Calculated properties

Q: What does TM give for a freestanding sheet of ZrSnSe₄ in C2/m, No. 12 (1 layer)?
A: The density of states within about 0.2 eV of the Fermi level is 0.177 states/eV per atom.